Relaxed structures from a DFT study of the aqueous cleavage of the Ga-P bond of Ga(OH)2(H2O)-PH2 (a cluster model of GaP) by H3PO4; no further explicit waters

They can include metastable forms and fragments. Learned potentials proposed many of the starting structures.

The reactants' complex (1 Ga, 9 H, 7 O and 2 P atoms, singlet), relaxed in B3LYP-D4 in a continuum of water:
19
pbc="F F F"
O -0.347 -1.196 1.249
Ga 1.388 -0.521 0.596
O 1.055 1.268 0.945
O 1.029 -0.576 -1.35
P 3.276 -1.729 1.167
O -1.165 2.262 -0.03
P -1.946 1.091 -0.773
O -2.343 0.021 0.216
O -1.142 0.619 -1.963
O -3.297 1.799 -1.243
H -1.186 -0.744 0.845
H 1.838 1.825 0.819
H 0.15 -0.116 -1.644
H 1.05 -1.46 -1.756
H 2.666 -2.97 0.832
H 2.904 -1.793 2.538
H -0.279 1.942 0.351
H -3.187 2.435 -1.971
H -0.463 -2.158 1.172

The products' complex (1 Ga, 9 H, 7 O and 2 P atoms, singlet), relaxed in B3LYP-D4 in a continuum of water:
19
pbc="F F F"
O 0.026 2.252 0.092
Ga 1.027 0.9 -0.903
O 2.526 1.776 -1.415
O -0.154 0.064 -2.047
P -2.319 0.731 1.7
O 1.829 -2.793 0.374
P 0.637 -1.765 0.666
O 0.101 -2.079 2.007
O 1.215 -0.34 0.491
O -0.434 -1.985 -0.477
H -0.743 1.874 0.609
H 2.966 1.336 -2.159
H -0.402 -1.287 -1.213
H 0.196 -0.058 -2.943
H -2.791 -0.476 1.133
H -3.587 1.29 1.993
H 2.277 -2.669 -0.481
H -2.058 0.22 2.994
H -0.312 3.008 -0.42

An intermediate (1 Ga, 9 H, 7 O and 2 P atoms, singlet), relaxed in B3LYP-D4 in a continuum of water:
19
pbc="F F F"
O -0.022 0.129 1.897
Ga -0.969 0.869 0.463
O 0.53 1.53 -0.672
O 2.357 -0.351 -0.889
P -2.726 2.36 0.681
O -0.196 -2.294 1.022
P -0.753 -2.131 -0.454
O 0.505 -2.254 -1.422
O -1.715 -3.203 -0.805
O -1.299 -0.688 -0.574
H -0.438 0.314 2.753
H 0.906 2.388 -0.412
H 1.291 0.879 -0.76
H 1.22 -1.583 -1.254
H -2.613 2.809 -0.664
H -1.89 3.384 1.206
H -0.067 -1.402 1.499
H 2.827 -0.528 -0.056
H 3.05 -0.23 -1.559

An intermediate (1 Ga, 9 H, 7 O and 2 P atoms, singlet), relaxed in B3LYP-D4 in a continuum of water:
19
pbc="F F F"
O -0.025 1.751 0.783
Ga 0.821 0.15 0.396
O 1.606 0.189 -1.266
O -0.579 0.26 -2.868
P 2.268 -0.559 2.162
O -2.413 0.69 0.666
P -2.128 -0.809 0.216
O -2.365 -0.875 -1.346
O -0.619 -1.071 0.476
O -3.052 -1.75 0.892
H -1.578 1.26 0.7
H 2.184 -0.572 -1.434
H -1.68 -0.398 -1.925
H 0.275 0.25 -2.358
H 1.659 -0.536 3.426
H 3.423 0.225 2.307
H -0.768 1.197 -3.032
H 0.228 2.47 0.183
H 2.744 -1.872 2.02
